First-principles data

Compound; System; Method; Remark; Highest occupied level of the slab (before the step, relative to vacuum) [eV]; Lowest unoccupied level of the slab (before the step, relative to vacuum) [eV]; Highest occupied level of the slab (after the step, with any gaseous product gone, relative to vacuum) [eV]; Lowest unoccupied level of the slab (after the step, with any gaseous product gone, relative to vacuum) [eV]
α-cristobalite SiO2(101) with a surface NH2 density of 4.9 nm⁻²; etch step (*O)3Si(NH2) + HF(g) + H2O(g) → (*O)2SiF(NH2) + *OH + H2O(g) (HF breaking the Si-O back bond, with H2O as the proton's relay), 1.63 nm² slab model; r2SCAN+rVV10; the surface is metastable, as it has a lower form; -5.93; -0.50; -6.11; -0.77